1. HfZrO4 in Pc, La_Hf-C_O, polar orthorhombic polymorph, (001) planes occupied alternately by hafnium and zirconium, defect of net charge +1 at the oxygen position 2.12 to 2.24 Å from 2 Hf and 2.15 to 2.26 Å from 2 Zr: DFT-r2SCAN (remark: such values missed their lab check, which had only other elements) initial-state Zr 3d core-level binding energy shift relative to the pristine crystal for an atom 2.7 Å from the defect center -0.52 eV, initial-state Hf 4f core-level binding energy shift relative to the pristine crystal for an atom 2.7 Å from the defect center 0.26 eV, initial-state Zr 3d core-level binding energy shift relative to the pristine crystal for an atom 2.8 Å from the defect center -0.23 eV, initial-state Zr 3d core-level binding energy shift relative to the pristine crystal for an atom 4.9 Å from the defect center 0.57 eV